[DFT-PBEsol] Ti4InAl3 in Cmmm, orthorhombic: ΔHf = -0.35 eV atom⁻¹
[DFT (LDA)] Ca3Au8 in Im-3m: near-Fermi-level density of states (DOS, window half-width ≈ 0.4 eV) = 0.414 states/eV per atom